DFT results

## magnesium zinc tin oxide (Mg3ZnSn2O8) (Imm2, No. 44), neutral tin self-interstitial, 28-atom supercell
LDA results
calculated largest energy gap near the Fermi level: 0.947 eV
calculated energy gap between occupied and unoccupied states: 0.947 eV

## yttrium scandium indium nitride (YScIn2N4) (Cmmm, No. 65), neutral scandium-on-yttrium antisite defect, 32-atom supercell
HSE06 results
calculated largest energy gap near the Fermi level: 0.941 eV
calculated energy gap between occupied and unoccupied states: 0.941 eV